First-principles data

W(110) surface with a 1/2 ML (2×1) oxygen overlayer in threefold sites, surface W atom (bonded to H, O and 10 W, and to S of the adsorbate; 1.1 Å below the adsorbate-free surface's top heavy atom) beside the adsorbed product of the step H2S → SH* + H* (H2S dissociates at a bond to H), 0.88 nm⁻² coverage by r2SCAN ΔSCF on r2SCAN+rVV10 geometries (remark: its lab check passed, but had no case like this; the product may have lower forms) → BE(W 4f7/2) relative to the Fermi edge with single-line experimental calibration 31.71 eV, W 4f7/2 relative binding energy (substrate line set to zero) 0.32 eV, W 4f7/2 initial-state shift vs. the substrate line 0.46 eV, W 4f7/2 XPS shift due to final-state effects, measured from the substrate's own peak -0.14 eV